## Ta4Mo in R-3m, (10-11)-oriented surface, 11.5 Å thin film
r2SCAN results
mean density of states in a window of roughly ±0.2 eV centred on E_F: 0.970 states/eV per atom